Task: estimate the rev-vdW-DF2 result for CO* on O-precovered Ru(0001), 11.8 O nm⁻² (in-plane cell area 1.02 nm²).
Answer: nearest-neighbour C_ads–Ru_surf distance 1.92 Å and C-O bond length of the adsorbed species 1.15 Å

Task: estimate the rev-vdW-DF2 result for CH3CH2CH2 adsorbed on Ru/Si-terminated CsCl-type RuSi(110).
Answer: nearest-neighbour C_ads–Ru_surf distance 2.23 Å and length of the C–C bond in the adsorbed state 1.52 Å